Computed values

Formula; System; Theory; Remark; Result
reaction Al(C2H5)(dmap)* → Al(C2H5)* + dmap* on Al/Ni-terminated NiAl(110); dmap: 1-dimethylamino-2-propoxide; optB88-vdW//rev-vdW-DF2; "the same calculation in rev-vdW-DF2 missed its lab check; DFT didn't follow the whole path"; barrier height from the adsorbed reactant to the transition state 1.11 eV
Ta(C₂H₄)(CH₃)₃Cl(a) → Ta(CH₃)₃Cl(a) + C₂H₄(a) at the Al-terminated Al₃Ta(110) surface; -; optB88-vdW//rev-vdW-DF2; "the same calculation in rev-vdW-DF2 missed its lab check; a lower path, on which other bonds change too, may exist"; barrier height from the adsorbed reactant to the transition state 1.39 eV
reaction Ti(N(CH3)2)2(C2H5)Cl* → Ti(N(CH3)2)2Cl* + C2H5* on Al-terminated Al3Ti(110); -; optB88-vdW//rev-vdW-DF2; the same calculation in rev-vdW-DF2 missed its lab check; barrier height from the adsorbed reactant to the transition state 0.64 eV
the reaction MoNCl2* → MoNCl* + Cl* on Mo/N-terminated β-Mo2N(001); -; r²SCAN+rVV10//rev-vdW-DF2; the same calculation in rev-vdW-DF2 missed its lab check; barrier height from the adsorbed reactant to the transition state 0.42 eV
elementary step cyclo[CCCHCHCHCH]* → cyclo[CCCCHCHCH]* + H* on the Ir(111) surface; -; optB88-vdW//rev-vdW-DF2; the same calculation in rev-vdW-DF2 missed its lab check; barrier height from the adsorbed reactant to the transition state 1.19 eV
the reaction cyclo[C(CH)CHCHCHCH]* → cyclo[C(C)CHCHCHCH]* + H* on Rh(111); -; RPBE//rev-vdW-DF2; -; barrier height from the adsorbed reactant to the transition state 0.63 eV
Ru(C₂H₅)(CO)* fragmentation step giving Ru(CO)* + C₂H₅* on an Ru(101̄5) slab; -; rev-vdW-DF2; this method missed its lab check; barrier height from the adsorbed reactant to the transition state 0.32 eV
reaction CN* → C* + N* on Si-terminated CoSi2(111) precovered with 16.1 Si per nm²; supercell area of 1.12 nm²; rev-vdW-DF2; "this method missed its lab check on clean surfaces' barriers; the saddle has no imaginary mode on a rigid slab; the surface itself rearranges"; "barrier height from the adsorbed reactant to the transition state 1.78 eV; ΔE_a,app (covered − clean), with gas-phase reference states -0.45 eV"
CCCC(ads) → CCC(ads) + C(ads) on Si-terminated Mo₃Si(110); -; RPBE//rev-vdW-DF2; -; barrier height from the adsorbed reactant to the transition state 1.68 eV
the reaction Ti(N(CH3)2)2(Cp)* → Ti(N(CH3)2)2* + (Cp)* on Al-terminated γ-TiAl(110); -; rev-vdW-DF2; "this method missed its lab check; the saddle has no imaginary mode on a rigid slab; DFT didn't follow the whole path"; barrier height from the adsorbed reactant to the transition state 1.42 eV
the reaction CH3OH* → CH3O* + H* on Si-terminated NiSi2(111); -; rev-vdW-DF2; this method missed its lab check; "barrier height from the adsorbed reactant to the transition state 0.42 eV; transition-state level on the energy profile, with the gas-phase reactant as zero -0.06 eV"
CH₂NH* → CH₂* + NH* on Al/Rh-terminated RhAl(110); -; RPBE//rev-vdW-DF2; -; "barrier height from the adsorbed reactant to the transition state 1.06 eV; transition-state level on the energy profile, with the gas-phase reactant as zero 0.52 eV"
reaction Al(acac)(CH3)* → Al(acac)* + CH3* on Cu(111); acac: acetylacetonate; rev-vdW-DF2; this method missed its lab check; barrier height from the adsorbed reactant to the transition state 1.12 eV
dissociation of adsorbed CH₃C(CH₂)NCCHN into adsorbed CH₂C(CH₂)NCCHN and an adsorbed H atom on Ni-terminated δ-Ni₂Si(100) (axes b < a < c); -; r²SCAN+rVV10//rev-vdW-DF2; the same calculation in rev-vdW-DF2 missed its lab check; barrier height from the adsorbed reactant to the transition state 0.69 eV
MoO₂I₂* → MoOI₂* + O* on Mo(321); -; optB88-vdW//rev-vdW-DF2; "the same calculation in rev-vdW-DF2 missed its lab check; it probably has a faster way to split; further bonds break past the saddle"; "barrier height from the adsorbed reactant to the transition state 0.15 eV; transition-state level on the energy profile, with the gas-phase reactant as zero -6.74 eV"
breakup of surface-bound SiClF₃ into surface-bound SiClF₂ and F fragments on (021)-oriented, Si-terminated C49 TiSi₂ (crystal axes chosen so that a < c < b); -; rev-vdW-DF2; "this method missed its lab check; DFT didn't follow the whole path"; "barrier height from the adsorbed reactant to the transition state 0.53 eV; transition-state level on the energy profile, with the gas-phase reactant as zero 0.29 eV"
the reaction CH3NCH2* → CH3NCH* + H* on Si-terminated TaSi2(10-12); -; optB88-vdW//rev-vdW-DF2; the same calculation in rev-vdW-DF2 missed its lab check; "barrier height from the adsorbed reactant to the transition state 0.86 eV; transition-state level on the energy profile, with the gas-phase reactant as zero -1.08 eV"
the reaction CH2CH* → CH2* + CH* on Pt(111); -; r²SCAN+rVV10//rev-vdW-DF2; the same calculation in rev-vdW-DF2 missed its lab check; barrier height from the adsorbed reactant to the transition state 1.53 eV
SiH₃OCH₃_ads → SiH₂OCH₃_ads + H_ads on silicon-terminated NbSi₂(101̄2); -; optB88-vdW//rev-vdW-DF2; the same calculation in rev-vdW-DF2 missed its lab check; "barrier height from the adsorbed reactant to the transition state 0.04 eV; transition-state level on the energy profile, with the gas-phase reactant as zero -0.96 eV"
NHNH* → 2 NH* on N/Ti-terminated TiN(100); -; optB88-vdW//rev-vdW-DF2; the same calculation in rev-vdW-DF2 missed its lab check; "barrier height from the adsorbed reactant to the transition state 1.48 eV; transition-state level on the energy profile, with the gas-phase reactant as zero -0.64 eV"
the reaction Mo((CH3)3CN)2* → Mo(CH3C(CH2)(CH3)N)((CH3)3CN)* + H* on Si-terminated hexagonal MoSi2(10-11); -; optB88-vdW//rev-vdW-DF2; the same calculation in rev-vdW-DF2 missed its lab check; barrier height from the adsorbed reactant to the transition state 1.44 eV
reaction Ta((CH3)3CNH2)N* → TaN* + (CH3)3CNH2* on N-terminated ε-TaN(10-11); -; r²SCAN+rVV10//rev-vdW-DF2; the same calculation in rev-vdW-DF2 missed its lab check; barrier height from the adsorbed reactant to the transition state 1.78 eV
elementary step CHNH₂* + * → CHNH* + H* on θ-CuAl₂(001) with Al termination; -; RPBE//rev-vdW-DF2; -; barrier height from the adsorbed reactant to the transition state 1.46 eV
the reaction SiF4* → SiF3* + F* on Si-terminated IrSi(011) (axes b < a < c); -; r²SCAN+rVV10//rev-vdW-DF2; the same calculation in rev-vdW-DF2 missed its lab check; "barrier height from the adsorbed reactant to the transition state 0.52 eV; transition-state level on the energy profile, with the gas-phase reactant as zero 0.19 eV"
the reaction SiBr2Cl* → SiBr2* + Cl* on Si-terminated ZrSi2(021) (axes c < a < b); -; r²SCAN+rVV10//rev-vdW-DF2; "the same calculation in rev-vdW-DF2 missed its lab check; the saddle has no imaginary mode on a rigid slab; the surface itself rearranges"; barrier height from the adsorbed reactant to the transition state 0.59 eV
Ru(C₂H₅)Cl₃_ads → Ru(C₂H₄)Cl₃_ads + H_ads on aluminum-terminated RuAl(100); -; optB88-vdW//rev-vdW-DF2; the same calculation in rev-vdW-DF2 missed its lab check; barrier height from the adsorbed reactant to the transition state 1.53 eV
reaction acac* → CH₃CCHC(CH₃)O* + O* on Co/Si-terminated CoSi(100); acac: acetylacetonate; r²SCAN+rVV10//rev-vdW-DF2; "the same calculation in rev-vdW-DF2 missed its lab check; the barrier may be too low, as DFT didn't follow the whole path; the slab's lower magnetic state isn't used"; barrier height from the adsorbed reactant to the transition state 0.86 eV
the reaction CH3CCHCCH2* → CH3CCHCCH* + H* on Ni/Si-terminated NiSi(111); -; RPBE//rev-vdW-DF2; -; barrier height from the adsorbed reactant to the transition state 0.97 eV
CH₂N* → HCN* + H* on W(110); -; optB88-vdW//rev-vdW-DF2; the same calculation in rev-vdW-DF2 missed its lab check; barrier height from the adsorbed reactant to the transition state 0.49 eV
CHNH_ads → CNH_ads + H_ads on silicon-terminated Mo₅Si₃(110); -; r²SCAN+rVV10//rev-vdW-DF2; "the same calculation in rev-vdW-DF2 missed its lab check; the barrier may be too low, as DFT didn't follow the whole path; a much lower path may exist"; barrier height from the adsorbed reactant to the transition state 1.40 eV
reaction CCHC* → CHC* + C* on Si-terminated HfSi(210) (axes b < c < a); -; rev-vdW-DF2; this method missed its lab check; barrier height from the adsorbed reactant to the transition state 2.01 eV
decomposition of adsorbed Ir(CH₃CH(CH₂)CH₃)(CO)₃ to adsorbed Ir(CO)₃ and CH₃CH(CH₂)CH₃ species on the Al/Ir-terminated (110) surface of IrAl; -; optB88-vdW//rev-vdW-DF2; "the same calculation in rev-vdW-DF2 missed its lab check; a lower path, on which other bonds change too, may exist"; barrier height from the adsorbed reactant to the transition state 1.44 eV